Simulation summary

Q: What does r²SCAN give for interstitial B at the coincidence interface of Al-terminated θ-CuAl2(001) with N-terminated WC-type TaN(0001) (one solute atom per 1.08 nm², matched at 3:15 surface cells, rotated by 15°, TaN strained by 0.1% and -3.7%) (remark: not checked against measurements; an idealized interface, with no sites tried inside the TaN; may depend strongly on the coverage; the conductor would break within itself first; the fracture surfaces are metastable)?
A: The surface segregation energy of an interstitial solute from bulk CuAl2 onto the CuAl2 fracture surface (< 0 when bound) is -0.91 eV.